First-principles data

Within r2SCAN, monolayer CuAlP₂Se₆ with a CuInP₂S₆-type structure (PE phase, fully optimized cell) (remark: not checked against measurements) is found to have a ΔE relative to the polar state of 86.44 meV per 10-atom cell.

monolayer CuBiP₂S₆ with a CuInP₂S₆-type structure (antipolar, alternating rows of cells oppositely polarized, at the polar structure's cell) was studied in PBEsol (remark: not checked against measurements), where its ΔE relative to the polar state equals 6.8 meV per 10-atom cell.